{"compound": "RbIrF4", "space_group": "C2/c", "method": "HSE06", "theoretical E_g^dir [eV]": 3.23}
{"compound": "Na2NiIO6", "space_group": "#1", "method": "r²SCAN+U", "theoretical E_g^dir [eV]": 0.91}
{"compound": "CaCo4O5", "space_group": "#12", "method": "r²SCAN+U", "E_f [eV/atom]": -1.61}
{"compound": "LiMnCrF6", "space_group": "#71", "method": "PBE", "crystal density [g/cm3]": 2.85, "cohesive energy (E_coh) [eV/atom]": 4.43, "experimental value": "LiMnCrF6 (trigonal, P321): density 3.64 g/cm³ (pycnometry)"}
{"compound": "CaCd2Al2", "space_group": "I4/mmm", "method": "r2SCAN", "volume [Å3/atom]": 22.4}
{"compound": "CuMnTeI", "space_group": "I212121", "method": "HSE06", "magnetic moment [μB/atom]": 0.00}
{"compound": "Mn2TiVO6", "space_group": "#7", "method": "r2SCAN", "crystal density [g/cm3]": 5.04, "cohesive energy (E_coh) [eV/atom]": 5.84}
{"compound": "NaAuAs", "space_group": "#194", "method": "r2SCAN", "volume [Å3/atom]": 22.9}
{"compound": "LiClO4·H2O", "space_group": "#1", "method": "HSE06", "theoretical E_g^dir [eV]": 8.37}
{"compound": "Ca3MoP3", "space_group": "R-3", "method": "r2SCAN", "theoretical band gap [eV]": 0.55}
{"compound": "ScMo2Sn6", "space_group": "#21", "method": "r2SCAN", "E_f [eV/atom]": 0.03}
{"compound": "Gd2MnCl", "space_group": "#156", "method": "PBE", "E_f [eV/atom]": -0.76}
{"compound": "MgMn2MoO6", "space_group": "#146", "method": "r2SCAN", "largest atom-resolved magnetic moment [Bohr magnetons]": 3.96, "net magnetization [T]": 0.00, "energy of the lowest non-ferromagnetic order relative to the ferromagnetic state [meV per magnetic atom]": -39}
{"compound": "LaRu3Zn2", "space_group": "#191", "method": "r2SCAN", "magnetic moment [μB/atom]": 0.00}
{"compound": "Na2PdS2", "space_group": "#36", "method": "r²SCANh", "E_f [eV/atom]": -1.03}
{"compound": "CuNiMnO4", "space_group": "#74", "method": "r2SCAN", "volume [Å3/atom]": 9.9}